First-principles data

| compound | symmetry | case | method | result |
|---|---|---|---|---|
| W | Im-3m | +2% biaxial strain in the (111) plane, other dimensions held | r2SCAN | basal-plane resistivity scaling figure of merit (ρ_0λ) 9.579 10⁻¹⁶ Ω m²; ρλ figure of merit for c-axis transport 9.596 10⁻¹⁶ Ω m²; strain energy per atom 27.29 meV atom⁻¹; direction-averaged in-plane stress σ_ip (positive for tension) 13.12 GPa |
| NiAs-type ScTe | - | under uniaxial strain of +2.4% in the [0001] direction, other dimensions fixed | r2SCAN | basal-plane resistivity scaling figure of merit (ρ_0λ) 26.69 10⁻¹⁶ Ω m²; ρλ figure of merit for c-axis transport 12.94 10⁻¹⁶ Ω m²; strain energy per atom 4.849 meV atom⁻¹; uniaxial stress (+ tensile, − compressive) 2.482 GPa |
| rhombohedral Ca2N | No. 166 | - | PBEsol | basal-plane resistivity scaling figure of merit (ρ_0λ) 21.93 10⁻¹⁶ Ω m²; ρλ figure of merit for c-axis transport 248.1 10⁻¹⁶ Ω m² |
| rhombohedral Hf2CN | No. 160 | - | PBEsol | basal-plane resistivity scaling figure of merit (ρ_0λ) 15.71 10⁻¹⁶ Ω m²; ρλ figure of merit for c-axis transport 14.85 10⁻¹⁶ Ω m² |
| hexagonal LaGa2 | No. 191 | - | r2SCAN | basal-plane resistivity scaling figure of merit (ρ_0λ) 16.71 10⁻¹⁶ Ω m²; ρλ figure of merit for c-axis transport 24.64 10⁻¹⁶ Ω m² |
| bct In | - | +0.5% isotropic strain within the (001) plane | r2SCAN | basal-plane resistivity scaling figure of merit (ρ_0λ) 6.739 10⁻¹⁶ Ω m²; ρλ figure of merit for c-axis transport 7.802 10⁻¹⁶ Ω m² |
| trigonal NbMoCSi | No. 156 | - | r2SCAN | basal-plane resistivity scaling figure of merit (ρ_0λ) 12.78 10⁻¹⁶ Ω m²; ρλ figure of merit for c-axis transport 11.71 10⁻¹⁶ Ω m² |
| Cu3Au-type PtCu3 | - | uniaxial strain ∥ [001]: -1.2% | PBEsol | basal-plane resistivity scaling figure of merit (ρ_0λ) 8.705 10⁻¹⁶ Ω m²; ρλ figure of merit for c-axis transport 8.276 10⁻¹⁶ Ω m²; strain energy per atom 0.492 meV atom⁻¹; uniaxial stress (+ tensile, − compressive) -1.070 GPa |
| rock-salt LaSe | No. 225 | +1.5% isotropic strain within the (001) plane | r2SCAN | basal-plane resistivity scaling figure of merit (ρ_0λ) 12.42 10⁻¹⁶ Ω m²; ρλ figure of merit for c-axis transport 11.40 10⁻¹⁶ Ω m² |
| trigonal Cu2RhAg | No. 156 | with the lattice vectors of Ru2RhAg | r2SCAN | basal-plane resistivity scaling figure of merit (ρ_0λ) 6.752 10⁻¹⁶ Ω m²; ρλ figure of merit for c-axis transport 14.67 10⁻¹⁶ Ω m² |
| rhombohedral ordered AlSb0.5P0.5 | No. 166 | - | r2SCAN | basal-plane resistivity scaling figure of merit (ρ_0λ) 11.08 10⁻¹⁶ Ω m²; ρλ figure of merit for c-axis transport 16.06 10⁻¹⁶ Ω m² |
| L12 ZrIr3 | No. 221 | -1.5% isotropic strain within the (001) plane | PBEsol | basal-plane resistivity scaling figure of merit (ρ_0λ) 7.596 10⁻¹⁶ Ω m²; ρλ figure of merit for c-axis transport 8.252 10⁻¹⁶ Ω m²; strain energy per atom 9.555 meV atom⁻¹; direction-averaged in-plane stress σ_ip (positive for tension) -6.952 GPa |
| tetragonal Ta2WRu | No. 123 | - | PBEsol | basal-plane resistivity scaling figure of merit (ρ_0λ) 15.52 10⁻¹⁶ Ω m²; ρλ figure of merit for c-axis transport 16.59 10⁻¹⁶ Ω m²; Poisson's ratio (Voigt–Reuss–Hill average) 0.324; longitudinal acoustic velocity (polycrystalline average) 4.973 km/s; transverse wave speed c_T in a polycrystalline solid 2.540 km/s; Debye temperature derived from elastic moduli 336.2 K |
| B11 ZrAg | - | - | PBEsol | basal-plane resistivity scaling figure of merit (ρ_0λ) 11.75 10⁻¹⁶ Ω m²; ρλ figure of merit for c-axis transport 15.45 10⁻¹⁶ Ω m² |
| ZrV2C3 | I4/mmm | - | r2SCAN | basal-plane resistivity scaling figure of merit (ρ_0λ) 8.849 10⁻¹⁶ Ω m²; ρλ figure of merit for c-axis transport 8.327 10⁻¹⁶ Ω m²; Poisson's ratio (Voigt–Reuss–Hill average) 0.216; longitudinal acoustic velocity (polycrystalline average) 9.060 km/s; transverse wave speed c_T in a polycrystalline solid 5.451 km/s; Debye temperature derived from elastic moduli 821.5 K |
| AlB2-type NbB2 | - | - | r2SCAN | basal-plane resistivity scaling figure of merit (ρ_0λ) 6.129 10⁻¹⁶ Ω m²; ρλ figure of merit for c-axis transport 5.844 10⁻¹⁶ Ω m² |
| hcp Zn | P63/mmc | at 10 GPa | r2SCAN | basal-plane resistivity scaling figure of merit (ρ_0λ) 12.28 10⁻¹⁶ Ω m²; ρλ figure of merit for c-axis transport 7.715 10⁻¹⁶ Ω m² |
| α-Mg | - | -1.5% isotropic strain within the (0001) plane | r2SCAN | basal-plane resistivity scaling figure of merit (ρ_0λ) 11.51 10⁻¹⁶ Ω m²; ρλ figure of merit for c-axis transport 9.249 10⁻¹⁶ Ω m²; strain energy per atom 3.170 meV atom⁻¹; direction-averaged in-plane stress σ_ip (positive for tension) -1.247 GPa |
| Mo | - | -1.6% isotropic strain within the (001) plane | PBEsol | basal-plane resistivity scaling figure of merit (ρ_0λ) 5.715 10⁻¹⁶ Ω m²; ρλ figure of merit for c-axis transport 5.636 10⁻¹⁶ Ω m²; strain energy per atom 14.94 meV atom⁻¹; direction-averaged in-plane stress σ_ip (positive for tension) -9.628 GPa |
| hexagonal VTaC2 | No. 187 | - | r2SCAN | basal-plane resistivity scaling figure of merit (ρ_0λ) 11.19 10⁻¹⁶ Ω m²; ρλ figure of merit for c-axis transport 5.749 10⁻¹⁶ Ω m² |
| ε-TiH2 | I4/mmm | at 7.5 GPa | PBE | basal-plane resistivity scaling figure of merit (ρ_0λ) 16.01 10⁻¹⁶ Ω m²; ρλ figure of merit for c-axis transport 14.03 10⁻¹⁶ Ω m² |
| hcp Y | No. 194 | external pressure of 4.5 GPa | r2SCAN | basal-plane resistivity scaling figure of merit (ρ_0λ) 14.85 10⁻¹⁶ Ω m²; ρλ figure of merit for c-axis transport 5.984 10⁻¹⁶ Ω m² |
| RuIrGeTi | P4mm | - | r2SCAN | basal-plane resistivity scaling figure of merit (ρ_0λ) 9.548 10⁻¹⁶ Ω m²; ρλ figure of merit for c-axis transport 37.58 10⁻¹⁶ Ω m² |
| trigonal RhCuAl2 | No. 156 | - | PBEsol | basal-plane resistivity scaling figure of merit (ρ_0λ) 8.380 10⁻¹⁶ Ω m²; ρλ figure of merit for c-axis transport 9.142 10⁻¹⁶ Ω m²; Poisson's ratio (Voigt–Reuss–Hill average) 0.334; longitudinal acoustic velocity (polycrystalline average) 5.574 km/s; transverse wave speed c_T in a polycrystalline solid 2.783 km/s; Debye temperature derived from elastic moduli 386.6 K |
| trigonal WMo2 | No. 164 | - | r2SCAN | basal-plane resistivity scaling figure of merit (ρ_0λ) 7.505 10⁻¹⁶ Ω m²; ρλ figure of merit for c-axis transport 7.102 10⁻¹⁶ Ω m² |
| TaTiSi | P3m1 | - | PW91 | basal-plane resistivity scaling figure of merit (ρ_0λ) 9.690 10⁻¹⁶ Ω m²; ρλ figure of merit for c-axis transport 73.10 10⁻¹⁶ Ω m² |
| tetragonal NbRe2 | No. 139 | - | r2SCAN | basal-plane resistivity scaling figure of merit (ρ_0λ) 5.676 10⁻¹⁶ Ω m²; ρλ figure of merit for c-axis transport 7.491 10⁻¹⁶ Ω m² |
| B2 CoAl | Pm-3m | +1.5% biaxial strain in the (111) plane | r2SCAN | basal-plane resistivity scaling figure of merit (ρ_0λ) 19.84 10⁻¹⁶ Ω m²; ρλ figure of merit for c-axis transport 20.85 10⁻¹⁶ Ω m²; strain energy per atom 7.111 meV atom⁻¹; direction-averaged in-plane stress σ_ip (positive for tension) 6.590 GPa |
| rhombohedral Mg2Ni3N | No. 166 | - | r2SCAN | basal-plane resistivity scaling figure of merit (ρ_0λ) 14.64 10⁻¹⁶ Ω m²; ρλ figure of merit for c-axis transport 8.252 10⁻¹⁶ Ω m²; Poisson's ratio (Voigt–Reuss–Hill average) 0.333; longitudinal acoustic velocity (polycrystalline average) 6.092 km/s; transverse wave speed c_T in a polycrystalline solid 3.047 km/s; Debye temperature derived from elastic moduli 451.2 K |
| D022 NbGa3 | - | +0.75% isotropic strain within the (001) plane | PBEsol | basal-plane resistivity scaling figure of merit (ρ_0λ) 51.36 10⁻¹⁶ Ω m²; ρλ figure of merit for c-axis transport 36.04 10⁻¹⁶ Ω m²; strain energy per atom 1.822 meV atom⁻¹; direction-averaged in-plane stress σ_ip (positive for tension) 2.451 GPa |
| white tin (Sn) | - | - | r2SCAN | basal-plane resistivity scaling figure of merit (ρ_0λ) 8.207 10⁻¹⁶ Ω m²; ρλ figure of merit for c-axis transport 9.591 10⁻¹⁶ Ω m² |
| α-Ti | No. 194 | - | LDA | basal-plane resistivity scaling figure of merit (ρ_0λ) 12.27 10⁻¹⁶ Ω m²; ρλ figure of merit for c-axis transport 9.719 10⁻¹⁶ Ω m² |